{"compound": "amorphous In-Zn-O with In:Zn = 1:3", "system": "In atom (bonded to 6 O; 2.76 Å from the defect) at interstitial H (charge +1; as a hydroxyl; nearest metals Zn at 2.3 Å, Zn at 2.5 Å, In at 2.8 Å, In at 2.8 Å and In at 3.0 Å)", "method": "r2SCAN", "remark": "such values missed their lab check, which had only other elements; a learned potential made the glass; includes a lasting rearrangement of the glass", "¹¹⁵In quadrupolar coupling constant C_Q [MHz]": 30, "quadrupolar asymmetry parameter ηQ": 0.47}
{"compound": "amorphous In-Ga-O with In:Ga = 2:1", "system": "In atom (bonded to 5 O; 2.63 Å from the defect) at interstitial H (charge +1; as a hydroxyl; nearest metals Ga at 2.4 Å, In at 2.6 Å, Ga at 2.9 Å, In at 2.9 Å and In at 3.1 Å)", "method": "HSE06 on r²SCAN geometries", "remark": "such values missed their lab check, which had only other elements; a learned potential made the glass", "¹¹⁵In quadrupolar coupling constant C_Q [MHz]": -210}
{"compound": "amorphous In-Zn oxide (In:Zn = 2:1)", "system": "In atom (bonded to 6 O at 2.07 to 2.44 Å), defect-free, quenched sample 3", "method": "HSE06 on r²SCAN geometries", "remark": "such values missed their lab check, which had only other elements; a learned potential made the glass", "¹¹⁵In quadrupolar coupling constant C_Q [MHz]": -189}
{"compound": "amorphous In-Ga-O with In:Ga = 1:2", "system": "In atom (bonded to 6 O at 2.06 to 2.36 Å), melt-quench model no. 3, without defects", "method": "HSE06 on r²SCAN geometries", "remark": "such values missed their lab check, which had only other elements; a learned potential made the glass", "¹¹⁵In quadrupolar coupling constant C_Q [MHz]": -302}
{"compound": "a-InGaZnO (In:Ga:Zn = 3:1:1)", "system": "In atom (bonded to 4 O; to 5 O without the defect; 2.46 Å from the defect) at an O vacancy holding two H (charge +2; as one H on metal and a hydroxyl; the missing O was bonded to 4 In; nearest metals In at 2.1 Å, In at 2.5 Å, In at 2.6 Å, In at 3.1 Å and In at 3.7 Å)", "method": "r2SCAN", "remark": "such values missed their lab check, which had only other elements; a learned potential made the glass", "¹¹⁵In quadrupolar coupling constant C_Q [MHz]": -279, "quadrupolar asymmetry parameter ηQ": 0.83}
{"compound": "a-InGaZnO (In:Ga:Zn = 10:1:1)", "system": "In atom (bonded to 5 O; 3.30 Å from the defect) at an O vacancy (charge +2; the missing O was bonded to 3 In; nearest metals In at 1.8 Å, In at 2.4 Å, In at 2.5 Å, In at 3.2 Å and In at 3.3 Å)", "method": "LAK on r²SCAN geometries", "remark": "such values missed their lab check, which had only other elements; a learned potential made the glass", "¹¹⁵In quadrupolar coupling constant C_Q [MHz]": -232}
{"compound": "a-InGaZnO (In:Ga:Zn = 3:2:1)", "system": "In atom (bonded to 6 O; 3.73 Å from the defect) at an O vacancy (charge +2; the missing O was bonded to 1 In and 2 Ga; nearest metals In at 2.2 Å, Ga at 2.4 Å, Ga at 3.2 Å, In at 3.7 Å and Ga at 3.8 Å)", "method": "LAK on r²SCAN geometries", "remark": "such values missed their lab check, which had only other elements; a learned potential made the glass", "¹¹⁵In quadrupolar coupling constant C_Q [MHz]": 201}
{"compound": "amorphous In-Ga-O with In:Ga = 3:1", "system": "In atom (with a share of the trapped electrons; neighbours O at 2.10, 2.13, 2.17 and 2.20 Å; nearest metal Ga at 3.12 Å; 1.85 Å from the defect) at an O vacancy (charge 0; the missing O was bonded to 4 In; nearest metals In at 1.8 Å, In at 2.0 Å, In at 2.4 Å, In at 2.6 Å and In at 3.3 Å)", "method": "HSE06 on r²SCAN geometries", "remark": "such values missed their lab check, which had only other elements; a learned potential made the glass; it may ionize in a larger cell; the sign means little, as η is near 1", "¹¹⁵In quadrupolar coupling constant C_Q [MHz]": 258, "quadrupolar asymmetry parameter ηQ": 0.87}
{"compound": "amorphous In-Zn-O with In:Zn = 5:1", "system": "In atom (bonded to 6 O; 3.08 Å from the defect) at interstitial H (charge +1; as a hydroxyl; nearest metals Zn at 2.4 Å, In at 2.6 Å, In at 2.7 Å, In at 3.0 Å and In at 3.1 Å)", "method": "r2SCAN", "remark": "such values missed their lab check, which had only other elements; a learned potential made the glass", "¹¹⁵In quadrupolar coupling constant C_Q [MHz]": -300, "quadrupolar asymmetry parameter ηQ": 0.27}
{"compound": "amorphous In-Zn-O with In:Zn = 1:2", "system": "In atom (bonded to 6 O at 2.11 to 2.29 Å), melt-quench model no. 6, without defects", "method": "HSE06 on r²SCAN geometries", "remark": "such values missed their lab check, which had only other elements; a learned potential made the glass", "¹¹⁵In quadrupolar coupling constant C_Q [MHz]": -142}
{"compound": "a-InGaZnO (In:Ga:Zn = 4:1:1)", "system": "In atom (bonded to 5 O; 3.48 Å from the defect) at an O vacancy with one H 4.0 Å away (charge -1; as H on metal; the missing O was bonded to 4 In; the metals nearest to the vacant site are In at 1.7 Å, In at 1.9 Å, In at 2.0 Å, Zn at 3.7 Å and Ga at 3.8 Å)", "method": "LAK on r²SCAN geometries", "remark": "such values missed their lab check, which had only other elements; a learned potential made the glass; metals trap two of the electrons, and in HSE06 such forms are almost never as stable as charge +1", "¹¹⁵In quadrupolar coupling constant C_Q [MHz]": 281}
{"compound": "a-InGaZnO (In:Ga:Zn = 2:3:1)", "system": "In atom (bonded to 6 O; 2.67 Å from the defect) at an O vacancy holding two H (charge +2; as one H on metal and a hydroxyl; the missing O was bonded to 1 In, 2 Ga and 1 Zn; nearest metals Ga at 1.8 Å, Ga at 2.3 Å, In at 2.4 Å, Zn at 2.8 Å and Ga at 3.4 Å)", "method": "LAK on r²SCAN geometries", "remark": "such values missed their lab check, which had only other elements; a learned potential made the glass", "¹¹⁵In quadrupolar coupling constant C_Q [MHz]": 242}